Computed values

optB86b-vdW gives KLiMgTe2 in I-4m2 an atomic volume of 30.4 A^3/atom.
r2SCAN+rVV10 gives NH4Mo5S10·2NH3 in Pm an atomic volume of 14.6 A^3/atom.
r2SCAN predicts that ErGa in Cmcm has an atomic volume of 22.9 A^3/atom.
HSE06 predicts that CaCdSi2P4 in Pc has an atomic volume of 22.4 A^3/atom.
r2SCAN+U gives Ba16LaCu7PaTe7O48 in Cmmm an atomic volume of 14.3 A^3/atom.
r2SCAN predicts that Ca5Sn2As6 in P2/m has an atomic volume of 26.0 A^3/atom.
r2SCAN predicts that Li2SiN2 in I-42d has an atomic volume of 9.0 A^3/atom.
r2SCAN gives Sn4SbTe2 in R-3m (no spin) an atomic volume of 33.2 A^3/atom.
r2SCAN gives Hf4MoN5 in I4/m an atomic volume of 11.3 A^3/atom.
r2SCAN gives La2Te3O12 in C2/c an atomic volume of 13.7 A^3/atom.
HSE06 gives B3Se2S in C2/m an atomic volume of 18.3 A^3/atom.
r2SCAN gives Ba2CdN2 in I4/mmm an atomic volume of 24.1 A^3/atom.
r2SCAN+rVV10 gives SiOS3 in P31 an atomic volume of 23.6 A^3/atom.
r2SCAN gives TiNiPd2 in Cmcm an atomic volume of 13.7 A^3/atom.
r2SCANh gives NbFeOsAl in F-43m an atomic volume of 13.8 A^3/atom.
r2SCAN gives BeB2ON2 in Cmc21 an atomic volume of 6.3 A^3/atom.